Calculated properties

We ran r2SCAN meta-GGA on orthorhombic Hf₂CuAl in Pmmm, No. 47 and found that its density of states within about 0.2 eV of the Fermi level is 0.668 states/eV per atom, its mean Fermi velocity is 4.245 10⁵ m/s, its Drude plasma energy (mean over directions) is 4.772 eV and its resistivity times mean free path, ρλ (mean over directions) is 11.26 10⁻¹⁶ Ω m².